We ran r²SCAN+rVV10 on the reaction N(g) → N(surface) on molybdenum (100) surface, bare before adsorption, with 5.1 × 10¹⁴ N atoms/cm² adsorbed (0.79 nm^2 surface supercell) (remark: this method missed its lab check; r2SCAN+rVV10's magnetism here may be an artefact) and found that its coverage-averaged reaction energy, 0 → this coverage is -7.52 eV.
When CH$_{3}$CHCH adsorbate on TaSi$_{2}$(10$\bar{1}$2), Si-terminated is calculated with rev-vdW-DF2, the net Bader charge of the adsorbate is -0.86 e, the ΔΦ upon adsorption (1 adsorbate per 1.53 nm²) is -0.42 eV and the top harmonic vibrational frequency of the adsorbed species is 3022 cm⁻¹.
We ran LAK on r²SCAN geometries on an In atom (bonded to 5 O; to 6 O without the defect; 2.66 Å from the defect) at an O vacancy (charge 0; the missing O was bonded to 2 In, 1 Ga and 1 Zn; nearest metals Ga at 1.6 Å, In at 1.8 Å, Zn at 2.3 Å, In at 2.7 Å and In at 3.5 Å) in amorphous In-Ga-Zn-O (In:Ga:Zn = 5:1:6) (remark: such values missed their lab check, which had only other elements; a learned potential made the glass) and found that its ¹¹⁵In quadrupole coupling C_Q (eQV_zz/h) is -284 MHz.
When TaPd$_{2}$ in Immm (relaxed using the r2SCAN functional, a the shortest axis and c the longest) is calculated with LAK, the resistivity–mean free path product for transport along a, constant-λ approximation is 7.30 ×10⁻¹⁶ Ω m², the b-axis ρ₀λ figure of merit in the constant-mean-free-path approximation is 8.23 ×10⁻¹⁶ Ω m², the ρλ along the c axis at constant λ is 19.2 ×10⁻¹⁶ Ω m² and the resistivity × mean free path (constant MFP, based on direction-averaged conductivity) is 9.65 ×10⁻¹⁶ Ω m².